DFT results

Ti3Cd3O (space group Fd-3m)
functional: PBEsol
shear modulus μ: 49 GPa
Young's modulus: 130 GPa

InSbSe (space group Pbam)
functional: r2SCAN
shear modulus μ: 10 GPa
Young's modulus: 26 GPa